{"compound": "cubic CaAg4Au", "space_group": "F-43m, #216", "method": "r²SCAN", "interband ε2 (3 eV)": 4.6, "interband ε2 (5 eV)": 2.9}
{"compound": "orthorhombic ordered RuGa0.25Al0.75", "space_group": "Pmmm, #47", "method": "r²SCAN", "interband ε2 (3 eV)": 12, "interband ε2 (5 eV)": 5.7}
{"compound": "monoclinic Ca3PtGe3", "space_group": "C2/m, #12", "method": "r²SCAN", "interband ε2 (3 eV)": 13, "interband ε2 (5 eV)": 7.0}
{"compound": "monoclinic La2Au2Ga3", "space_group": "C2/m, #12", "method": "r²SCAN", "interband ε2 (0.5 eV)": 74, "interband ε2 (0.75 eV)": 52, "interband ε2 (1 eV)": 39, "interband ε2 (1.25 eV)": 34, "interband ε2 (1.5 eV)": 26, "interband ε2 (2 eV)": 22}